Calculations on the [La(C2H3O2)(H2O)8]2+ cation in aqueous media (tricapped trigonal prismatic, singlet, ligand bound by 1 carboxyl O; ligand, in any protonation state: acetate) with ωB97M-V/SMD//B3LYP-D4 with no outer waters yield an intrinsic atomic orbital charge on La of 1.71 e, an intrinsic atomic orbital charge on the acetate ligand of -0.65 e, a mean intrinsic atomic orbital charge per water ligand of 0.12 e and an intrinsic atomic orbital charge on the most positive H of 0.426 e. With ωB97M-V/SMD//B3LYP-D4 with no outer waters, we obtain for the aqueous [La(C4H4O6)(H2O)7]⁺ ion (capped square antiprismatic, singlet, ligand bound by 2 carboxyl O, protonated at alcohol O ×2; ligand, in any protonation state: L-tartrate) an intrinsic atomic orbital charge on La of 1.67 e, an intrinsic atomic orbital charge on the L-tartrate ligand of -1.44 e, a mean intrinsic atomic orbital charge per water ligand of 0.11 e and an intrinsic atomic orbital charge on the most positive H of 0.425 e. Calculations on the [La(H2PO4)(H2O)8]2+ cation in aqueous media (tricapped trigonal prismatic, singlet, ligand bound by 1 phosphoryl O, protonated at phosphoryl O ×2; ligand, in any protonation state: phosphate) with ωB97M-V/SMD//B3LYP-D4 with no outer waters yield an intrinsic atomic orbital charge on La of 1.70 e, an intrinsic atomic orbital charge on the H2PO4 ligand of -0.66 e, a mean intrinsic atomic orbital charge per water ligand of 0.12 e and an intrinsic atomic orbital charge on the most positive H of 0.437 e. With ωB97M-V/SMD//B3LYP-D4 with no outer waters, we obtain for aqueous [La(NO3)(H2O)7]²⁺ (square antiprismatic, singlet, ligand bound by 1 O; ligand, in any protonation state: nitrate) an intrinsic atomic orbital charge on La of 1.81 e, an intrinsic atomic orbital charge on the NO3 ligand of -0.75 e, a mean intrinsic atomic orbital charge per water ligand of 0.13 e and an intrinsic atomic orbital charge on the most positive H of 0.429 e.